At the r²SCAN+rVV10 level, a neutral Zn vacancy in K2Zn3Se4 in Ibam (Zn-rich) shows a defect formation enthalpy ΔHf of 2.70 eV. According to r²SCAN+rVV10, a V_Cd⁰ center in ordered Mg0.6Cd0.4Te in R3m (Cd-rich regime) has a defect formation enthalpy ΔHf of 2.95 eV. At the r²SCAN+rVV10 level, a neutral Se vacancy in Ge2Se3 in R-3m (Se-rich) shows a defect formation enthalpy ΔHf of 1.21 eV. At the r2SCAN level, a V_Ca⁰ center in double perovskite Sr2CaMoO6 (Ca-rich regime) shows a defect formation enthalpy ΔHf of 8.82 eV. According to r2SCAN, a V_O⁰ center in CaWO4 in I4_1/a (O-rich regime) has a defect formation enthalpy ΔHf of 5.76 eV. According to r2SCAN, a V_O⁰ center in GaNb3O9 in Pmc2_1 (O-rich regime) has a defect formation enthalpy ΔHf of 4.16 eV. At the r²SCAN+rVV10 level, a V_O⁰ center in Sr3Ti2O6 in I4/mmm (O-rich regime) shows a defect formation enthalpy ΔHf of 6.01 eV. According to r2SCAN, a neutral O vacancy in smithsonite (ZnCO3) in R-3c (O-rich) has a defect formation enthalpy ΔHf of 4.78 eV. According to r2SCAN, a V_O⁰ center in Dy2MgSnO6 in P2_1/c (O-rich regime) has a defect formation enthalpy ΔHf of 5.18 eV. At the r2SCAN level, a V_O⁰ center in In2MoO6 in P321 (O-rich regime) shows a defect formation enthalpy ΔHf of 3.83 eV. At the r2SCAN level, a V_N⁰ center in TaON in C2/m (N-rich regime) shows a defect formation enthalpy ΔHf of 3.69 eV. According to r2SCAN, a neutral O vacancy in ScInIrO6 in P321 (O-rich) has a defect formation enthalpy ΔHf of 2.84 eV.